a shorted capacitor of wurtzite Al0.67Sc0.33N (0001) between Mo(110) electrodes (8 cation planes thick, ordered alloy with zigzag chains of the rarer cation, bcc Mo strained to fit the film, abrupt single-domain model, with Pt in place of the metal of the electrode's first plane at its top interface) was studied in PBEsol with a finer k-mesh on r²SCAN+rVV10 geometries (remark: not checked against measurements; an electrode reconstructed), where its energy difference between the polarities (polarized up minus down) equals -1.45 J/m².